Calculated properties

Compound & Symmetry & System & Functional & E_rel (reference: Cm ordering, 44% unlike pairs) [meV/atom] \\
\hline
ordered CdS0.5Se0.5 & No. 8 & 50% unlike-species pairs, Cm ordering & r²SCAN & -1.014 \\